Calculated properties

Within HSE, ordered AgCdGaTe0.5Se2.5 (P1, triclinic) is found to have an energy of mixing ΔE_mix (reference states: AgCdGaTe3 and AgCdGaSe3, both in space group Cc) of -2.131 meV per atom.